Calculations on Na₂U(PO₄)₂ in P3̄, No. 147 with r²SCAN+U yield a volume of 14.8 Å³ per atom.

With DFT-r2SCAN, we obtain for RbNi₄As₃ in P4/mmm, No. 123 a states at the Fermi level of 0.61 per eV per atom.